First-principles data

hafnium platinum nickel germanide (Hf2PtNiGe2) (P-4m2, no. 115)
functional: PET-OMat-S (machine-learned potential)
softest optical mode frequency at q = 0 (negative if unstable): 103.5 cm^-1
lattice thermal conductivity at 300 K, averaged over x, y and z: 9.652 W m-1 K-1
lattice thermal conductivity κ_⊥ (normal to c) at 300 K: 10.15 W m-1 K-1
phonon thermal conductivity along the c-axis at 300 K: 8.649 W m-1 K-1
orientation-averaged phonon thermal conductivity at 300 K for isotopically pure material: 9.856 W m-1 K-1

α-SrSiO3 (C2/c, no. 15), under biaxial strain of +0.8% in the (100) plane
functional: PET-OMAD-S (machine-learned potential)
softest optical mode frequency at q = 0 (negative if unstable): 81.35 cm^-1

AuAlI4 (I-4)
functional: LDA
softest optical mode frequency at q = 0 (negative if unstable): 30.09 cm^-1

RaMgBiH (P3m1)
functional: GGA-PBEsol
softest optical mode frequency at q = 0 (negative if unstable): 67.58 cm^-1
average high-frequency dielectric constant: 10.46
directionally averaged long-wavelength refractive index: 3.234

1T-HfSe2, +1.6% [1-100] uniaxial strain
functional: HSE06+D3
softest optical mode frequency at q = 0 (negative if unstable): 103.8 cm^-1

Zr3STe5 (P3m1, no. 156)
functional: rVV10
softest optical mode frequency at q = 0 (negative if unstable): 20.04 cm^-1

CdZn3Se3Te (Pmm2, no. 25), -1.2% [010] uniaxial strain
functional: Stillinger-Weber (force field)
softest optical mode frequency at q = 0 (negative if unstable): 62.65 cm^-1

Sc4P3S (Cmmm, no. 65)
functional: MACE-MPA-0 (machine-learned potential)
softest optical mode frequency at q = 0 (negative if unstable): 125.9 cm^-1

zirconium selenide (ZrSe) (P-6m2, no. 187), constrained to the ZrTe lattice
functional: PET-MAD-S 1.6 (machine-learned potential)
softest optical mode frequency at q = 0 (negative if unstable): 147.1 cm^-1

cadmium mercury zinc selenide (CdHgZn2Se4) (Cm, no. 8), under uniaxial strain of +2% in the [100] direction, other dimensions fixed
functional: GGA-PBEsol
softest optical mode frequency at q = 0 (negative if unstable): 26.26 cm^-1

InB3N4 (P-4m2)
functional: PET-OMat-S (machine-learned potential)
softest optical mode frequency at q = 0 (negative if unstable): 150.2 cm^-1

SnGeSi6 (P-42m), +1.2% biaxial strain in the (001) plane
functional: GGA-PBEsol
softest optical mode frequency at q = 0 (negative if unstable): 76.97 cm^-1

yttrium lutetium oxide (YLuO3) (Pnma, no. 62)
functional: r²SCAN
softest optical mode frequency at q = 0 (negative if unstable): -59.71 cm^-1
average high-frequency dielectric constant: 4.135
directionally averaged long-wavelength refractive index: 2.033

Cu2MoBr6 (R-3)
functional: HSE06+D3(BJ)
softest optical mode frequency at q = 0 (negative if unstable): 43.55 cm^-1

cobalt silicide (CoSi) (Pnma, no. 62), under biaxial strain of -1.2% in the (001) plane
functional: MACE-MPA-0 (machine-learned potential)
softest optical mode frequency at q = 0 (negative if unstable): 151.7 cm^-1

FePdNi intermetallic (I4mm, no. 107)
functional: EAM (force field)
softest optical mode frequency at q = 0 (negative if unstable): 139.1 cm^-1